crystal	space group	theory	result
H6Nb2Zr	Immm	r2SCAN+rVV10	current spin polarization (I_maj − I_min)/(I_maj + I_min) 0.00 %; root-mean-square Fermi speed ⟨v_F²⟩^(1/2) 4.56 10⁵ m/s; lowest Drude plasma frequency in any crystal direction 3.83 eV; electron mean free path–resistivity product λρ_0 13.8 10⁻¹⁶ Ω m²; resistivity–mean free path product along the most favorable axis 12.8 10⁻¹⁶ Ω m²; ρ × λ (worst-case axis) 16.0 10⁻¹⁶ Ω m²
AlPtSc	Pnma	r²SCAN	current spin polarization (I_maj − I_min)/(I_maj + I_min) 0.00 %; lowest Drude plasma frequency in any crystal direction 2.83 eV; highest Drude plasma frequency along any direction 4.23 eV; electron mean free path–resistivity product λρ_0 17.9 10⁻¹⁶ Ω m²; resistivity–mean free path product along the most favorable axis 14.8 10⁻¹⁶ Ω m²; ρ × λ (worst-case axis) 29.9 10⁻¹⁶ Ω m²
Al3CaMg	I-4m2	r²SCAN	current spin polarization (I_maj − I_min)/(I_maj + I_min) 0.00 %; lowest Drude plasma frequency in any crystal direction 2.96 eV; highest Drude plasma frequency along any direction 4.94 eV; electron mean free path–resistivity product λρ_0 22.7 10⁻¹⁶ Ω m²; resistivity–mean free path product along the most favorable axis 18.1 10⁻¹⁶ Ω m²; ρ × λ (worst-case axis) 45.9 10⁻¹⁶ Ω m²
A15 Mo3Ge	Pm-3n	r²SCAN	current spin polarization (I_maj − I_min)/(I_maj + I_min) 0.00 %; lowest Drude plasma frequency in any crystal direction 5.77 eV; highest Drude plasma frequency along any direction 5.77 eV; electron mean free path–resistivity product λρ_0 9.5 10⁻¹⁶ Ω m²; resistivity–mean free path product along the most favorable axis 9.5 10⁻¹⁶ Ω m²; ρ × λ (worst-case axis) 9.5 10⁻¹⁶ Ω m²
GeInLi3	R3m	r2SCAN+rVV10	current spin polarization (I_maj − I_min)/(I_maj + I_min) 0.00 %; root-mean-square Fermi speed ⟨v_F²⟩^(1/2) 5.87 10⁵ m/s; lowest Drude plasma frequency in any crystal direction 2.38 eV; electron mean free path–resistivity product λρ_0 36.8 10⁻¹⁶ Ω m²; resistivity–mean free path product along the most favorable axis 32.5 10⁻¹⁶ Ω m²; ρ × λ (worst-case axis) 50.0 10⁻¹⁶ Ω m²
S6Ti3Tl	P-3m1	r²SCAN	current spin polarization (I_maj − I_min)/(I_maj + I_min) 0.00 %; lowest Drude plasma frequency in any crystal direction 0.41 eV; highest Drude plasma frequency along any direction 2.84 eV; electron mean free path–resistivity product λρ_0 35.2 10⁻¹⁶ Ω m²; resistivity–mean free path product along the most favorable axis 23.9 10⁻¹⁶ Ω m²; ρ × λ (worst-case axis) 699.5 10⁻¹⁶ Ω m²
CuRuY	Pnma	r²SCAN	current spin polarization (I_maj − I_min)/(I_maj + I_min) 0.00 %; lowest Drude plasma frequency in any crystal direction 1.27 eV; highest Drude plasma frequency along any direction 2.00 eV; electron mean free path–resistivity product λρ_0 45.6 10⁻¹⁶ Ω m²; resistivity–mean free path product along the most favorable axis 34.9 10⁻¹⁶ Ω m²; ρ × λ (worst-case axis) 63.0 10⁻¹⁶ Ω m²
AuBe2	Fd-3m	r²SCAN	current spin polarization (I_maj − I_min)/(I_maj + I_min) 0.00 %; lowest Drude plasma frequency in any crystal direction 6.24 eV; highest Drude plasma frequency along any direction 6.24 eV; electron mean free path–resistivity product λρ_0 14.8 10⁻¹⁶ Ω m²; resistivity–mean free path product along the most favorable axis 14.8 10⁻¹⁶ Ω m²; ρ × λ (worst-case axis) 14.8 10⁻¹⁶ Ω m²
Ca5HSn3	I4/mcm	r²SCAN	current spin polarization (I_maj − I_min)/(I_maj + I_min) -39 %; lowest Drude plasma frequency in any crystal direction 1.29 eV; highest Drude plasma frequency along any direction 2.06 eV; electron mean free path–resistivity product λρ_0 43.4 10⁻¹⁶ Ω m²; resistivity–mean free path product along the most favorable axis 27.7 10⁻¹⁶ Ω m²; ρ × λ (worst-case axis) 60.6 10⁻¹⁶ Ω m²
CuHg2Te3	Imm2	r2SCAN+rVV10	current spin polarization (I_maj − I_min)/(I_maj + I_min) 0.00 %; root-mean-square Fermi speed ⟨v_F²⟩^(1/2) 5.24 10⁵ m/s; lowest Drude plasma frequency in any crystal direction 3.09 eV; electron mean free path–resistivity product λρ_0 26.3 10⁻¹⁶ Ω m²; resistivity–mean free path product along the most favorable axis 24.7 10⁻¹⁶ Ω m²; ρ × λ (worst-case axis) 29.3 10⁻¹⁶ Ω m²
Pt3Te2	R32	r²SCAN	current spin polarization (I_maj − I_min)/(I_maj + I_min) 0.00 %; lowest Drude plasma frequency in any crystal direction 3.71 eV; highest Drude plasma frequency along any direction 3.75 eV; electron mean free path–resistivity product λρ_0 22.7 10⁻¹⁶ Ω m²; resistivity–mean free path product along the most favorable axis 22.2 10⁻¹⁶ Ω m²; ρ × λ (worst-case axis) 23.9 10⁻¹⁶ Ω m²
ReV3	Fm-3m	r²SCAN	current spin polarization (I_maj − I_min)/(I_maj + I_min) -2 %; lowest Drude plasma frequency in any crystal direction 7.11 eV; highest Drude plasma frequency along any direction 7.11 eV; electron mean free path–resistivity product λρ_0 5.7 10⁻¹⁶ Ω m²; resistivity–mean free path product along the most favorable axis 5.7 10⁻¹⁶ Ω m²; ρ × λ (worst-case axis) 5.7 10⁻¹⁶ Ω m²